DD-PBE0 on HSE06 geometries gives a vacancy of As in zinc-blende GaAs in F-43m (charge 0, spin 1/2, about Cs symmetry, nucleus: As with 4 Ga at 2.44 to 2.51 Å, 5.99 Å from the atom with the most spin, mean of 2 alike) (remark: this charge is never the stable one) a ⁷⁵As nuclear quadrupole coupling constant of -23.2 MHz and a spin density integrated over the atom's Voronoi cell of 0.025 electrons.